{"formula": "(BixSb1−x)2Te3 (x = 0.2335)", "sg": "R-3m, #166", "case": "configurationally random alloy", "xc": "r²SCAN+rVV10", "mean nearest neighbour distances (Bi–Te) [Å]": 3.14, "mean nearest neighbour distances (Sb–Te) [Å]": 3.09}
{"formula": "NbWTe4", "sg": "Cm, #8", "xc": "r²SCAN+rVV10", "nearest neighbours (W–Te) [Å]": 2.72, "nearest neighbours (Nb–Te) [Å]": 2.75}
{"formula": "Cd3BeTe4", "sg": "P-43m", "case": "interstitial Te", "xc": "r²SCAN+rVV10 with HSE06 band edges", "unpaired electrons (charge +1)": 1, "unpaired electrons (charge 0)": 0.00, "unpaired electrons (charge -2)": 0.00}
{"formula": "GaxAl1−xAs (x = 0.255)", "sg": "F-43m, #216", "case": "configurationally random alloy", "xc": "r²SCAN", "mixing energy [meV/atom]": 2.5, "interaction parameter [eV per shared site]": 0.026, "density [g/cm³]": 4.10, "volume above Vegard's law [%]": 0.0}
{"formula": "GeAsS", "sg": "Pnna, #52", "case": "vacancy on the germanium sublattice (VGe), 4c lattice site at (0.25, 0, 0.24) in reduced coordinates", "xc": "r²SCAN+rVV10 with HSE06 band edges", "remark": "further charges may be stable", "zero phonon line (electron capture at charge 0) [eV]": 1.81, "relaxation energy (electron capture at charge 0) [eV]": 1.51}
{"formula": "Mg5SeS4", "sg": "I4/mmm, #139", "case": "(1 1 2) face, top layer a half layer of MgSe, then MgS", "xc": "r²SCAN", "tensile surface stress averaged over directions [N/m]": 1.0}
{"formula": "Zn3(HPO4)(SeO3)2·H2O", "sg": "P-1", "case": "(011) surface, ending in ZnHSe over O, from the bulk band edges", "xc": "r²SCAN", "ionization energy [eV]": 6.9}
{"formula": "Zr5Ti7O24", "sg": "Pc, #7", "case": "substitutional fluorine impurity at the oxygen site (FO), 2a site (0.28, 0.18, 0.07), most favorable growth conditions for the defect", "xc": "r²SCAN with HSE06 band edges", "remark": "further charges may be stable", "formation energy with Fermi level at valence band top (charge +1) [eV]": -3.67}
{"formula": "HgCdSeS", "sg": "R3m, #160", "case": "vacancy on the selenium sublattice (VSe)", "xc": "DD-RSH-CAM", "remark": "further charges may be stable", "transition level above valence band (+2/0) [eV]": 0.78, "transition level below conduction band (+2/0) [eV]": 0.13}
{"formula": "BaAgSb", "sg": "P63/mmc, #194", "case": "substitutional carbon impurity at the antimony site (CSb), optimal growth conditions for forming the defect", "xc": "r²SCAN+rVV10 with HSE06 band edges", "formation energy with Fermi level at valence band top (charge +1) [eV]": 4.46, "formation energy with Fermi level at valence band top (charge 0) [eV]": 3.82, "formation energy with Fermi level at valence band top (charge -1) [eV]": 3.83}
{"formula": "SiSe2", "sg": "I-42d", "case": "O on Se's site", "xc": "r²SCAN+rVV10 with HSE06 band edges", "emission width at 300 K (hole capture at charge -2) [eV]": 0.43}
{"formula": "Y3Ge7", "sg": "Cmmm, #65", "case": "(0 0 1) face, top layer Y3Ge2, then 5 Ge", "xc": "r²SCAN", "work function [eV]": 3.4}
{"formula": "(SbxY1−x)2S3 (x = 0.9375)", "sg": "Pnma, #62", "case": "configurationally random alloy", "xc": "r²SCAN+rVV10", "volume [Å³/atom]": 24}
{"formula": "theta-Al2O3", "case": "nitrogen–vacancy defect pair (NO–VAl)", "xc": "HSE", "remark": "N_O–v_Al(+4) may not be converged; N_O–v_Al can rearrange into a lower defect; the host may rearrange around v_Al(+1)", "binding energy (positive if they attract) (N_O(+3) + v_Al(+1) → N_O–v_Al(+4)) [eV]": 6.42}
{"formula": "W5Si3", "sg": "I4/mcm", "case": "neutral Si vacancy, site 4a at 0 0 0.25, Si-rich", "xc": "r²SCAN", "unrelaxed formation energy [eV]": 1.96, "change of net moment [μB]": 0.0}
{"formula": "HfCuGe", "sg": "Pnma, #62", "case": "(1 0 0) face, top layer Hf, then Cu", "xc": "r²SCAN", "surface energy [J/m2]": 2.2}